Calculated properties

Task: estimate the DFT (PBE) result for the (10-10) face of CV2 (P-3m1, No. 164) (12.4 Å slab) (remark: doubtful: it includes the strain energy of another functional's geometry).
Answer: surface formation energy 3.2 J m⁻²

Task: estimate the PBE+D4 result for the (10-10) face of GaN (8.4 Å slab) (remark: doubtful: it includes the strain energy of another functional's geometry).
Answer: surface formation energy 2.0 J m⁻²